## ZnCuO2 (space group #12)
r2SCAN+U results
net spin moment: 0.00 μ_B/atom

## W4Cu6O15 (space group #12)
HSE results
calculated energy band gap: 1.32 eV

## KCuTe (space group P63/mmc)
HSE results
calculated E_g^dir: 1.74 eV
calculated band gap with SOC: 1.56 eV

## Sc5C3As (space group #12)
r²SCAN results
density: 4.00 g/cm^3
E_hull (compound itself excluded from the hull): 43 meV atom⁻¹
atomization energy per atom: 5.92 eV atom⁻¹
total DOS at the Fermi energy: 0.26 per eV per atom

## Cr3GeC (space group #63), double counting: fixed, bands: pbesol, kelvin: 600
PBEsol+DMFT at 600 K with a fixed double counting, paramagnetic results
E_g (DMFT, paramagnetic): 0.0 eV
DMFT mass enhancement: 2.10
DMFT electronic specific heat coefficient per formula unit: 32.3 mJ/(mol K²)
maximum persistent local magnetic moment along one axis in the paramagnetic state (DMFT): 1.20 μ_B
largest DMFT instantaneous local moment m_inst along the spin quantisation axis: 2.31 μ_B

## Cr2S3 (space group #60)
r2SCAN+rVV10 results
ΔH_f: -1.02 eV atom⁻¹
measured: Cr2S3 (phase not stated): formation enthalpy = -432.3 kJ/mol, or -0.8961 eV/atom (298.15 K)

## Cr5Si3 (space group #193), (10-11) surface plane
GGA-PBEsol results
electron work function: 4.45 eV

## SbB2CO6 (space group #1)
r2SCAN+rVV10 results
maximum atomic magnetic moment μ_max: 0.38 μ_B
net magnetization: 0.00 T
magnitude of the spin polarisation P at the Fermi energy: 0.00 %
lowest energy among non-FM spin configurations, referenced to FM: -33 meV per magnetic atom

## Zr3CoS6 (space group #8)
r²SCAN results
ΔH_f: -1.58 eV atom⁻¹

## BeTiN2 (space group I-42d)
r2SCAN+rVV10 results
density: 3.59 g/cm^3
atomization energy per atom: 5.99 eV atom⁻¹

## Mg4La3Sb5O21 (space group #1), (111) surface plane
r2SCAN+U results
surface energy γ: 1.43 J/m2

## Fe4LaSi2 (space group #166)
r²SCAN results
density: 6.19 g/cm^3
E_hull (compound itself excluded from the hull): 65 meV atom⁻¹
atomization energy per atom: 4.89 eV atom⁻¹
total DOS at the Fermi energy: 0.51 per eV per atom

## Ga3InO6 (space group #33)
r²SCAN results
volume: 11.0 Å³/atom

## Be2NdLiF8 (space group #4), (100) surface plane
r²SCAN results
surface energy γ: 0.36 J/m2

## Sc2NiO4 (space group #2)
r2SCAN+U results
density: 4.53 g/cm^3
E_hull (compound itself excluded from the hull): 80 meV atom⁻¹

## YAuRu2O6 (space group Cm)
r²SCAN results
density: 7.43 g/cm^3
E_hull (compound itself excluded from the hull): 94 meV atom⁻¹
atomization energy per atom: 5.36 eV atom⁻¹
total DOS at the Fermi energy: 0.15 per eV per atom

## Mn4Nb3HfGe4 (space group #189)
DFT-LDA results
density: 9.58 g/cm^3
E_hull (compound itself excluded from the hull): 15 meV atom⁻¹
total DOS at the Fermi energy: 0.54 per eV per atom

## Au2GaSi2 (space group Pmm2)
r²SCAN results
volume: 19.6 Å³/atom

## GaNiS2 (space group #24), double counting: fixed, bands: pbesol, kelvin: 600
PBEsol+DMFT at 600 K with a fixed double counting, paramagnetic results
E_g (DMFT, paramagnetic): 1.1 eV
maximum persistent local magnetic moment along one axis in the paramagnetic state (DMFT): 0.91 μ_B
largest DMFT instantaneous local moment m_inst along the spin quantisation axis: 1.04 μ_B

## VTi3Sr4N8 (space group #99)
r²SCAN results
net spin moment: 0.00 μ_B/atom

## FeAsTe (space group #61)
r²SCAN results
density: 8.04 g/cm^3
E_hull (compound itself excluded from the hull): 22 meV atom⁻¹
atomization energy per atom: 3.36 eV atom⁻¹
measured: FeAsTe (arsenopyrite type, P21/c): density = 7.98 g/cm³ (298 K, X-ray density)

## TcPtO4 (space group #109)
r²SCAN results
volume: 11.0 Å³/atom

## AlInZn3N4 (space group #33)
r²SCAN results
ΔH_f: -0.37 eV atom⁻¹

## Bi3Pd3Y (space group #8)
r2SCAN+rVV10 results
density: 10.40 g/cm^3
E_hull (compound itself excluded from the hull): 74 meV atom⁻¹
atomization energy per atom: 4.17 eV atom⁻¹
total DOS at the Fermi energy: 0.36 per eV per atom